According to hybrid DFT (HSE06), tetragonal intermetallic Co4Pt5Cd [P4/mmm] has a theoretical bandgap energy of 0.00 eV.
According to r²SCAN+D3(BJ), triclinic C20H10N4Se2 [P-1] (remark: doubtful: it includes the strain energy of another functional's geometry) has a heat of formation of 0.08 eV per atom.